Calculated properties

r2SCAN+U predicts that Li4 Mn1 Ni3 O16 P4 (Pm) has a nearest-neighbour P–O distance of 1.52 Å, a nearest-neighbour Ni–O distance of 2.02 Å, a nearest-neighbour Li–O distance of 2.07 Å and a nearest-neighbour Mn–O distance of 2.11 Å. r2SCAN+rVV10 gives Cd1 Cl2 F2 Rb2 (I4/mmm) a nearest-neighbour Cd–F distance of 2.28 Å, a nearest-neighbour Cd–Cl distance of 2.55 Å and a nearest-neighbour Rb–F distance of 3.01 Å.